Formula & System & Method & Remark & Mean nearest-neighbour distance of silicon [angstrom] & off-site displacement of the silicon atom [angstrom] & Average first-nearest-neighbor (1NN) distance at the host site prior to substitution [angstrom] \\
\hline
Si-substituted InAs (F-43m, In-site dopant fraction 6.25%, dopant concentration 1.1×10²¹ cm⁻³) & neutral impurity under periodic boundary conditions, site-symmetry group -43m, cell constrained to the undoped r2SCAN+rVV10 lattice & DFT (r2SCAN) & not checked against measurements & 2.422 & 0.00 & 2.634 \\
bulk GaAs (F-43m) in which 3.7% of the arsenic sites are occupied by silicon (impurity density 8.1×10²⁰ cm⁻³) & periodic doping, neutral charge state, lattice vectors held at pristine r2SCAN values, -43m symmetry at the dopant & DFT (r2SCAN) & not checked against measurements & 2.382 & 0.00 & 2.454 \\